With DFT (PBEsol), we obtain for N$_\text{C}$ (next to 1 Ti and 3 W) in WTiSiC$_3$ (space group P3m1) (1-in-12 replacement) a substitution energy of -1.93 eV. Calculations on Mn$_\text{Ti}$ in Ti$_2$GaN MAX phase (1-in-16 replacement) with DFT (PBEsol) yield a substitution energy of 2.28 eV. Calculations on Se substituting for Al in AgAlO2 (space group P63/mmc) (1 in 8) with DFT (PBEsol) yield a substitution energy of 8.83 eV. With HSE06 hybrid DFT, we obtain for Ga$_\text{Cr}$ in MgCrO$_3$ (space group R$\bar{3}$) (1-in-8 replacement) (remark: doubtful: the cells may be in different spin or electronic states, so their differences needn't come from the stated change) a substitution energy of -1.59 eV. With MS0, we obtain for Bi$_\text{Se}$ in Pd$_2$SeS$_3$ (space group P2$_1$) (1-in-4 replacement) (remark: doubtful: it includes the strain energy of another functional's geometry) a substitution energy of 1.14 eV. Calculations on Se substituting for B in W2B (space group I4/mcm) (1 in 8) with HSE06 hybrid DFT (remark: doubtful: it includes the strain energy of another functional's geometry) yield a substitution energy of 4.31 eV. With MS2, we obtain for Re$_\text{Fe}$ in Be$_4$FeSi (space group F$\bar{4}$3m) (1-in-8 replacement) (remark: doubtful: it includes the strain energy of another functional's geometry) a substitution energy of 0.47 eV. Calculations on Pd$_\text{Ni}$ in MgIrNiGa (space group F$\bar{4}$3m) (1-in-8 replacement) with MACE-MPA-0 (machine-learned potential) yield a substitution energy of -0.68 eV. Calculations on Cu$_\text{Ni}$ in L12 Ni$_3$Fe (1-in-24 replacement) with DFT (PBEsol) yield a substitution energy of 0.38 eV. Calculations on S$_\text{N}$ (site 1 of 3) in ZrTi$_7$N$_8$ (space group Cmmm) (1-in-16 replacement) with r2SCAN meta-GGA yield a substitution energy of 2.44 eV. Calculations on Mg$_\text{Ti}$ in TiPdSi (space group Pnma) (1-in-8 replacement) with HSE06 hybrid DFT (remark: doubtful: it includes the strain energy of another functional's geometry) yield a substitution energy of 1.42 eV. Calculations on a substitutional calcium impurity at the scandium site in K2ScRuO6 (space group Fm-3m) (substitution level 1/4) with PET-OMAD-S (machine-learned potential) yield a substitution energy of 3.18 eV. Calculations on Al$_\text{Ge}$ in Ti$_4$Co$_7$Ge$_6$ (space group Im$\bar{3}$m) (1-in-12 replacement) with HSE06 hybrid DFT yield a substitution energy of -0.23 eV. Calculations on Ge$_\text{Sb}$ in Al$_2$PSb (space group I$\bar{4}$2d) (1-in-10 replacement) with HSE06 hybrid DFT (remark: doubtful: it includes the strain energy of another functional's geometry) yield a substitution energy of 1.65 eV. With HSE06 hybrid DFT, we obtain for Mn substituting for Pt (site 1 of 3) in Sr2Pt4Zn3Ga (space group C222) (1 in 12) a substitution energy of 1.51 eV. Calculations on Sb$_\text{Si}$ (site 3 of 5) in VCoNi$_3$Si$_7$ (space group Amm2) (1-in-14 replacement) with DFT (PBEsol) yield a substitution energy of 1.79 eV. With PET-MAD-S 1.6 (machine-learned potential), we obtain for Zr$_\text{Nb}$ in Ti$_2$NbSn (space group P4$_2$/mmc) (1-in-8 replacement) a substitution energy of -0.13 eV. Calculations on a substitutional carbon impurity at the boron site in YMn2B2 (space group I4/mmm) (substitution level 1/10) with r2SCAN meta-GGA yield a substitution energy of 0.18 eV. Calculations on As substituting for S (site 2 of 4) in Cd8S4SeTe3 (space group Pm) (1 in 8) with MACE-MPA-0 (machine-learned potential) yield a substitution energy of 1.15 eV. With DFT-LDA, we obtain for Sb$_\text{Te}$ (site 1 of 5) in Zn$_7$Se$_2$Te$_5$ (space group Cm) (1-in-15 replacement) (remark: doubtful: it includes the strain energy of another functional's geometry) a substitution energy of 1.45 eV. With r2SCAN meta-GGA, we obtain for Cd$_\text{Al}$ in BeAl$_2$SiN$_4$ (space group I$\bar{4}$2m) (1-in-16 replacement) (remark: doubtful) a substitution energy of 6.72 eV. Calculations on Au$_\text{Mo}$ (site 2 of 2) in MoN (space group P6$_3$/mmc) (1-in-16 replacement) with DFT (PBEsol) yield a substitution energy of 5.63 eV. Calculations on Ta$_\text{Hf}$ in 1T-HfTe$_2$ (1-in-9 replacement) with HSE06+D3(BJ) yield a substitution energy of 2.05 eV. With BLYP, we obtain for I$_\text{Te}$ (2-fold site) in Al$_5$Sb$_3$Te$_3$ (space group Pm) (1-in-9 replacement) (remark: doubtful: it includes the strain energy of another functional's geometry) a substitution energy of 0.67 eV. Calculations on P$_\text{Se}$ (site 2 of 3) in BaSe$_3$ (space group P2$_1$2$_1$2) (1-in-24 replacement) with HSE06 hybrid DFT (remark: doubtful: it includes the strain energy of another functional's geometry) yield a substitution energy of 1.81 eV. Calculations on Pt$_\text{Ni}$ in Ir$_7$Ni (space group Fm$\bar{3}$m) (1-in-4 replacement) with DFT (PBEsol) yield a substitution energy of 0.05 eV. With HSE06 hybrid DFT, we obtain for a substitutional yttrium impurity at the uranium site in URu2Si2 (space group C2/m) (substitution level 1/6) (remark: doubtful: it includes the strain energy of another functional's geometry) a substitution energy of -0.32 eV. With BEEF-vdW, we obtain for P$_\text{Se}$ (site 2 of 2) in NbSe$_2$ (space group P6$_3$/mmc) (1-in-32 replacement) (remark: doubtful: it includes the strain energy of another functional's geometry) a substitution energy of 1.21 eV. Calculations on Sc$_\text{Hf}$ (site 2 of 2) in Hf$_3$Pd$_4$Bi$_2$Sb$_2$ (space group Fmm2) (1-in-9 replacement) with r2SCAN meta-GGA yield a substitution energy of -0.67 eV. Calculations on Y$_\text{La}$ in LaInOSe$_2$ (space group Aem2) (1-in-8 replacement) with HSE06 hybrid DFT yield a substitution energy of 0.25 eV. With HSE06+D3(BJ), we obtain for In$_\text{Pt}$ (next to 3 Se and 3 Te) in Pt$_5$Se$_6$Te$_4$ (space group P$\bar{3}$m1) (1-in-20 replacement) (remark: doubtful: it includes the strain energy of another functional's geometry) a substitution energy of 0.06 eV. Calculations on Mn$_\text{Ti}$ in Ti$_3$Zn$_3$N (space group Fd$\bar{3}$m) (1-in-12 replacement) with MACE-MPA-0 (machine-learned potential) yield a substitution energy of 1.35 eV.